Simulation summary

PET-OMat-S (machine-learned potential) run on Nb3W3C5 in Cm finished: Voigt–Reuss–Hill shear modulus = 141.4 GPa, Young's modulus E in the Hill approximation = 346.7 GPa